[PBEsol] NaNbN₂ [R3̄m, no. 166] (remark: without LO-TO splitting): highest-frequency Γ mode without LO–TO splitting = 648 cm⁻¹
[HSEsol] Co₄Ni [Immm, no. 71]: V/N = 11 Å³ per atom
[PBEsol] Na₂HgBr₂I₂ [P1, no. 1]: shear sound speed (polycrystalline) = 0.608 km/s, ΘD (elastic) = 60.65 K
[PBEsol] CaCu2Si [P63/mmc]: single-crystal elastic constant C33 = 103.2 GPa, single-crystal elastic constant C44 = 23.36 GPa, VRH Poisson's ratio = 0.261, polycrystalline P-wave velocity = 5.258 km/s, shear sound speed (polycrystalline) = 2.989 km/s, ΘD (elastic) = 381.9 K
[N12] ZnCo₂Ga [Fm3̄m, no. 225] (remark: without LO-TO splitting): highest-frequency Γ mode without LO–TO splitting = 258 cm⁻¹
[PET-OMat-S (machine-learned potential)] Ga₅PSb₄ [R3m, no. 160]: bulk modulus K = 48 GPa
[PET-OMat-S (machine-learned potential)] Rh₁₀SnPb [C2/m, no. 12], uniaxially strained by -1% along [100]: V/N = 15 Å³ per atom
[MACE-MPA-0 (machine-learned potential)] LaYBi₂ [R3̄m, no. 166], under biaxial strain of +0.5% in the (101̄0) plane: lowest zone-center optical phonon frequency (negative if imaginary) = 78.29 cm⁻¹
[MS-B86bl] CsTaN₂ [I4̄2d, no. 122]: V/N = 22 Å³ per atom
[MS-PBEl] NbWSi₂C₄ [P3m1, no. 156]: density of electronic states g(E) within roughly 0.2 eV on either side of the Fermi level = 0.322 states/eV per atom
[r²SCAN] SrCuSeF [P4/nmm, no. 129], uniaxially strained by +2% along [110]: lowest zone-center optical phonon frequency (negative if imaginary) = 35.31 cm⁻¹
[PET-OMat-S (machine-learned potential)] Hf2Nb2CN2 [Imm2]: bulk modulus K = 228 GPa